cubic ScNiCuSn (space group F4̄3m, no. 216) / r2SCAN meta-GGA / g(EF): 0.38 per eV per atom